First-principles data

Crystal, Space group, Case, Method, Remark, Result
amorphous HfO2 surface with 6.7 F atoms per nm², -, "reaction F* + RuO4 → RuO4F* (bound by one of its O in the place of that F), 1.19 nm² of surface per supercell", HSE06-D3(BJ)//r2SCAN+rVV10, not checked against measurements; one patch of a glass that a learned potential made; the slab has a lower form, E(adsorbed products) − E(separated reactants) 0.48 eV
pristine surface of amorphous InGaZnO4, -, "surface Zn atom (bonded to 3 O, and to F of the adsorbate; 1.6 Å below the adsorbate-free surface's top heavy atom; one of 2 alike) beside reacted ClF3 (split into ClF2 (on In and O) and F (on Zn)), θ = 0.86 nm⁻²", r2SCAN ΔSCF on r2SCAN+rVV10 geometries, "its lab check passed, but had no case like this; one small patch, and a learned potential made the glass; other products may be lower", "binding energy offset of the zinc 2p3/2 photoemission peak from the substrate's own peak 0.23 eV; initial-state Zn 2p3/2 chemical shift referenced to the substrate signal -0.17 eV; Zn 2p3/2 XPS shift due to final-state effects, measured from the substrate's own peak 0.40 eV"
bare Cu(111), -, "reaction [C6H6N]* + SiH2I2 → I* + [C6H6N]SiH2I at a full inhibitor layer of aniline (bound by aniline → C6H6N* + ½ H2; 5.4 per nm²), less one molecule per cell,, 1.48 nm² cell, gas at 10 Pa", transition-state theory on rev-vdW-DF2//r2SCAN+rVV10, "not checked against measurements; from a constrained structure, not a true saddle; the top may be a constrained point on the way into the layer; with estimated vibrations", "log10 of the site-normalised net rate (s⁻¹) at 250 °C, parallel reactions not considered -6.7; log10 of the site-normalised net rate (s⁻¹) at 400 °C, parallel reactions not considered -5.0; log10 of the site-normalised net rate (s⁻¹) at 550 °C, parallel reactions not considered -3.8"
gaseous WCl5(thf), -, thf: tetrahydrofuran, ωB97M-V//PBE0-D3(BJ), -, spin multiplicity 2S+1 of the electronic ground state 2
bare W(110) surface, -, "reaction Hf(OtBu)4 → C16H35HfO4* + H* (by C-H scission; Hf(OtBu)4 = tetrakis(tert-butoxo)hafnium) at a full inhibitor layer of ethanol (bound by EtOH → C2H5O* + ½ H2; 6.7 per nm²), less one molecule per cell,, 1.48 nm² of surface per supercell", optB88-vdW//r2SCAN+rVV10, "not checked against measurements; an unconfirmed saddle; the inhibitors move aside, over an unknown barrier; the reference layer relaxed to a lower form", "TS energy relative to separated reactants 1.15 eV; activation energy E_a referenced to the adsorbed state 2.35 eV; change in transition-state energy due to the inhibitor (inhibited − uninhibited, most favorable site on each) 3.50 eV"
InP, -, "germanium atom occupying a phosphorus lattice site, μ_i = μ_i(pure element) for every species", r2SCAN+rVV10 with HSE06 band edges, not checked against measurements, formation energy (E_F = E_g/2) 1.53 eV; thermodynamically stable charge state at E_F = E_VBM + E_g/2 -1 e
"single Ir adatom at an Sb-substituted A-type step of Ir(111), with every second edge atom replaced by Sb", -, -, r2SCAN+rVV10, "the adatom is metastable, as it's lower once it enters or rearranges the surface; the added element's arrangement is assumed", distance to the closest Ir atom at the foot of the step 2.52 Å; q_Bader at the step foot -0.19 e; magnitude of the Hirshfeld-partitioned spin moment at the step foot 0.00 μB
bare Ru(0001), -, "reaction Ru(tmm)(CO)3 → Ru(tmm)(CO)2* + CO* (Ru(tmm)(CO)3 = tricarbonyl(trimethylenemethane)ruthenium) at a full inhibitor layer of benzaldehyde (bound by benzaldehyde → C7H5O* + ½ H2; 2.5 per nm²), 1.57 nm² cell", rev-vdW-DF2//r2SCAN+rVV10, "not checked against measurements; a spectator ligand has slipped on or left its metal; other bonds change too; the inhibitors move aside, over an unknown barrier", E(adsorbed products) − E(separated reactants) 0.68 eV
the reaction Ti(CH3CH(CH3)OH)(CH3CH(CH3)O)N* → Ti(CH3CH(CH3)O)N* + CH3CH(CH3)OH* on N/Ti-terminated TiN(100), -, -, rev-vdW-DF2, this method missed its lab check; the top lies below the separated reactants or products, activation energy from the adsorbed reactant 0.75 eV
amorphous In-Ga-Zn oxide (In:Ga:Zn = 3:2:1), -, "In atom (neighbours O at 2.11, 2.15, 2.17, 2.23 and 2.25 Å; H at 1.93 Å; nearest metal In at 3.09 Å; 1.93 Å from the defect) at an O vacancy holding one H (charge +1; as H on metal; the missing O was bonded to 2 In and 2 Ga; nearest metals Ga at 2.1 Å, In at 2.2 Å, In at 2.2 Å, Ga at 2.4 Å and In at 3.5 Å)", r2SCAN, "not checked against measurements; a learned potential made the glass; without the cell's charged background, about 0.2 eV higher per unit of positive charge; with the core hole its sign may differ", initial-state indium 1s core-electron binding energy minus its mean value in the film without defects 0.15 eV; initial-state In 1s core-level shift (CLS) from the same atom's binding energy in the pristine structure 0.18 eV
"free-standing Hf0.5Zr0.5O2 slab (parent phase: antipolar orthorhombic Pbca, orientation: (100), cation layers: 6)", -, "indexed with a = 10.0 Å, b = 5.2 Å, c = 5.1 Å, alternating Hf/Zr layers, coverage of 1 H2O per 27 Å² surface cell on each side", LDA on r2SCAN+rVV10 geometries, the same calculation in r2SCAN+rVV10 missed its lab check, "surface energy σ (mean of both faces, relative to the crystal and free H2O at 0 K) 0.7 J/m2; energy of adsorption on the initially bare film, per H2O (negative when energetically favoured) -2.227 eV"
alpha-quartz SiO2, P3221, "Hf on Si's site next to interstitial H, charge 0, spin 1/2, about C1 symmetry, nucleus: O with 2 Si at 1.61 Å, 2.53 Å from the atom with the most spin", HSE06, this charge is never the stable one, net p-electron spin within the atom's projector augmented-wave sphere 0.012 electrons
cristobalite-like GeSe2, I-42d, "hydrogen atom occupying a selenium lattice site, μ_i = μ_i(pure element) for every species", r2SCAN+rVV10 with HSE06 band edges, not checked against measurements, formation energy (E_F = E_g/2) 1.40 eV; thermodynamically stable charge state at E_F = E_VBM + E_g/2 -1 e
amorphous Si3N4 with 4.3 NH2 and 4.3 NH per nm², -, "reaction CHO2* + H2 → HCOOH + H* at a full inhibitor layer of HCOOH (bound by HCOOH + NH2* → CHO2* + NH3; 4.3 per nm²), 1.16 nm² cell, gas at 10 Pa", transition-state theory on optB88-vdW//r2SCAN+rVV10, r2SCAN+rVV10 missed its lab check on layers' densities and losses; its edge-sharing tetrahedra may be unusually reactive; one patch of a glass that a learned potential made; the slab has a lower form, "Arrhenius activation energy referenced to the adsorbed state at 250 °C 2.03 eV; log10 of the surface reaction rate constant relative to the adsorbed state, k in s⁻¹, T = 250 °C -9.1; log10 of the reverse rate constant in s⁻¹ at 250 °C 2.8; log10 of the fraction of impinging molecules that react at 250 °C -21.8"
isolated In adatom on an unsupported 1T-HfS2 monolayer, -, -, r2SCAN+rVV10, depends on the cell's size; not checked against measurements, binding energy of the free neutral atom to the sheet (positive if bound) 2.27 eV
gas-phase reaction TeH(nPr) → TeH2 + propene, -, -, transition-state theory on PBE0-D3(BJ), not checked against measurements, log10 of the high-pressure-limit rate constant in s⁻¹ at 200 °C -8.6; log10 of the high-pressure-limit rate constant in s⁻¹ at 300 °C -4.6; log10 of the high-pressure-limit rate constant in s⁻¹ at 400 °C -1.7
dissociative electron capture by Pt(O2CH) to form Pt + O2CH⁻ in the gas phase, -, -, B2GP-PLYP-D3(BJ)//ωB97X-D3(BJ), not checked against measurements; a ground state's spin is unsure, thermochemical threshold at 0 K -0.47 eV
the reaction HCHO* → CH2* + O* on Mo(111), -, -, rev-vdW-DF2, -, "d_TS(C-O), breaking bond 2.01 Å; imaginary frequency of the transition state (magnitude, rigid slab) 390 cm^-1; transition-state net Bader charge of the adsorbate -1.24 e; zero-point energy contribution to the forward activation barrier -0.07 eV"
"wz-AlN:Ca,Sn with 16.7% Ca and 16.7% Sn as percentages of all cation sites", -, "σ = 0, single SQS configuration, Al32Ca8Sn8N48", r2SCAN+rVV10, -, mean Bader net atomic charge on aluminum 2.49 e; mean Bader net atomic charge on calcium 1.44 e; mean Bader net atomic charge on tin 1.99 e; mean Bader net atomic charge on nitrogen -2.23 e
single N-for-O substitution in an amorphous oxide with cation composition In:Ga:Zn = 1:4:1, -, "on a threefold O site with Ga neighbors at 1.85, 1.91 and 2.01 Å in the pristine host, Fermi energy at the conduction band edge, with respect to ½N2 and ½O2", DD-PBE0, "a learned potential made the glass; not checked against measurements, and a related check on crystals missed; a single hole may be bound too weakly; one site in one model", formation energy at charge 0 4.41 eV
ruthenium incorporated on the aluminum sublattice at the Σ5 (310) symmetric tilt grain boundary about [001] in CsCl-type RuAl, -, with 1.18 solute atoms per square nanometre, r2SCAN, -, "minimum Ru-Al internuclear distance 2.39 Å; shortest Ru-Ru contact 2.63 Å; q_Bader(Ru solute) -0.90 e; grain boundary expansion relative to the clean boundary, measured along the boundary normal 0.00 Å"
amorphous In-Ga-Zn oxide (In:Ga:Zn = 2:1:2), -, "Zn atom (bonded to 4 O; 3.37 Å from the defect) at interstitial H (charge -1; as H on metal; nearest metals Zn at 1.8 Å, In at 1.9 Å, Zn at 2.4 Å, In at 3.3 Å and Zn at 3.4 Å)", r2SCAN, such values missed their lab check; a learned potential made the glass; usually not the lowest form at this charge, nuclear quadrupole coupling constant C_Q of ⁶⁷Zn 16.7 MHz; EFG asymmetry parameter η 0.56
Si(001) 2×1 surface without co-adsorbates, -, "reaction Ge2H5* → GeH2* + GeH3* (decomposition of an adsorbed fragment; the group's GeH3 moves to a surface Si atom that is two bonds from its site, and its Ge atom bonds to a surface Si atom that is three or more bonds from its site) at the two atoms of one dimer (Si-Ge2H5 and Si-H), slab model with a 2.36 nm² lateral cell", HSE06-D3(BJ)//r2SCAN+rVV10, r2SCAN+rVV10 missed its lab check on barriers; other bonds change too; the path was followed in a higher electronic state; the surface rearranged as it relaxed, activation barrier relative to the start of the reaction pathway 1.49 eV; reverse activation energy from an intermediate 0.51 eV
gaseous RuClBr2, -, name: dibromochlororuthenium, r2SCAN-D4//ωB97X-D3(BJ), not checked against measurements; a ground state's spin is unsure, adiabatic ionization potential 8.94 eV
the reaction Ta(NH2)F5* → Ta(NH2)F4* + F* on N-terminated ε-TaN(10-11), -, -, optB88-vdW//rev-vdW-DF2, the same calculation in rev-vdW-DF2 missed its lab check; a bond is so stretched that an adsorbate may be little more than its pieces; the path may not begin at the reactant's pose; the saddle is mainly another motion than the bond's breaking, activation energy from the adsorbed reactant 0.14 eV
DB_Ge (Ge2O back-bond configuration) with added F near the SiO2/Ge(001) interface, -, at a depth of 0.6 Å in the Ge from interface 1, r2SCAN, "one site in one model; the site was built around H, so may be tight; a lower structure may be missing; not checked against measurements", "fluorine binding energy (positive when bound, relative to the free atom) for a charge-conserving reaction at q = 0 5.05 eV; energy required to remove F as a free atom with E_F at the top of the Ge valence band 4.86 eV; energy required to remove F as a free atom with E_F at the center of the Ge bandgap 4.73 eV; fluorine binding energy referenced to the free atom for a Fermi level at the germanium conduction band edge (positive when bound) 4.59 eV"
CF3 adsorbed on I-precovered Rh(111) with 4.0 I atoms per nm², -, slab area 1.01 × 10⁻¹⁴ cm² per cell, RPBE//rev-vdW-DF2, the same calculation in rev-vdW-DF2 missed its lab check on clean surfaces, formation energy w.r.t. HF(g) + CH4(g) + H2(g) 3.18 eV; shift in adsorption energy vs. the clean surface (positive if weaker) 0.20 eV
Σ29 (520)[001] symmetric tilt grain boundary in fluorite NiSi2, -, -, r2SCAN, a lower structure may exist, shortest Ni-Ni contact 2.44 Å; minimum Ni-Si internuclear distance 2.19 Å; shortest Si-Si contact 2.38 Å
C_3≡Si• defect near the interface of SiO2 on the polar faces of 4H-SiC, -, "0.8 Å into the 4H-SiC from interface 1, the Si face, (0001), of 4H-SiC against SiO2, total charge 0, reaction: Si-H + HCl → Si-Cl + H2", RPBE + transition-state theory with a kT/h prefactor, one path at one site in one model; not checked against measurements, "base-10 logarithm of the zero-point-corrected forward rate in s⁻¹ at 125 °C -2.7; base-10 logarithm of the zero-point-corrected forward rate in s⁻¹ at 400 °C 3.9; log10 of the backward rate constant in s⁻¹, including ZPE correction, at 125 °C -1.8; log10 of the backward rate constant in s⁻¹, including ZPE correction, at 400 °C 4.4"
the gas-phase dissociative ionization e⁻ + CuO2 → CuO⁺ + O + 2 e⁻, -, -, B2GP-PLYP-D3(BJ)//ωB97X-D3(BJ), not checked against measurements; the double hybrid and the other functionals disagree; a ground state's spin is unsure, thermochemical threshold at 0 K 11.08 eV
Al3Sc, Pm-3m, "P trapped at a vacancy of Sc, P next to 8 Al and 1 Sc", r2SCAN, "rough, from a coarse k-mesh", relaxation volume 4.1 Å³
bixbyite In2O3, Ia-3, interstitial Fe, DD-RSH-CAM, a lower state may be missing; less sure for a partly filled d or f shell; the host's gap may be too wide; this method missed its lab check, ε(3+/2+) − E_v 2.62 eV; E_c − ε(3+/2+) 1.05 eV